Computed values

Q: What does r2SCAN give for chalcopyrite AgGaS2 (I-42d)?
A: The energy of formation is -0.63 eV per atom.
In experiments on it, the formation enthalpy is -302.8 kJ/mol (298 K, EMF).

Q: What does r2SCAN give for MgBeO2 (Pmn21)?
A: The energy of formation is -2.88 eV per atom.

Task: estimate the r2SCAN result for AlHf2O3 (Cmmm).
Answer: energy of formation -2.92 eV per atom

Task: estimate the r2SCAN+rVV10 result for LaGaBr6 (P2/c) (spin polarisation off).
Answer: energy of formation -1.53 eV per atom

Task: estimate the r2SCAN result for CaTiRhAgBi3 (P3m1).
Answer: energy of formation -0.39 eV per atom

Q: What does r2SCAN give for InAlO (P3)?
A: The energy of formation is -1.75 eV per atom.

Q: What does r2SCAN give for MnAlSi2 (Pmma)?
A: The energy of formation is -0.06 eV per atom.

Task: estimate the r2SCAN result for Co8AlSi4 (R-3m).
Answer: energy of formation -0.35 eV per atom

Q: What does r2SCAN+U give for NaBa2Fe3O7 (P-421m)?
A: The energy of formation is -2.15 eV per atom.

Task: estimate the r2SCAN+rVV10 result for SiSe3 (P21).
Answer: energy of formation -0.34 eV per atom

Q: What does r2SCAN give for SiO2 (C2/m) (no spin)?
A: The energy of formation is -2.98 eV per atom.
Experiment gives SiO2 (phase not stated) a formation enthalpy of -217.7 kcal/mol (298 K, crystalline).

Task: estimate the r2SCAN result for W2CrCu3 (Pma2).
Answer: energy of formation 0.09 eV per atom